Computed values

[r2SCAN+rVV10] initially clean W(110) after adsorption of 3.5 Cl atoms per nm², in-plane supercell area: 0.85 nm2 (remark: from a provisional projection): mean Cl-W ICOHP (added Cl bonded to 3 W) = -2.22 eV, mean Cl-W bond order ICOBI (added Cl bonded to 3 W) = 0.31